Simulation summary

formula; symmetry; functional; compression modulus [GPa]
FePtSb6; C2/m; r²SCAN; 94
orthorhombic Cu2BaO4; Cmmm, no. 65; r²SCAN+rVV10; 73